First-principles data

Compound	Symmetry	Case	Functional	Ionization energy [eV]
Zn₂HgS₃	No. 44	(100) face	r²SCAN+rVV10	6.14
inverse spinel magnesium indium sulfide	No. 74	(121) face	LDA	6.15
MnZnSi₂O₆	No. 14	(010) face	r²SCAN	5.64
CuBaSb	No. 194	(101̄0) face	r²SCAN	3.41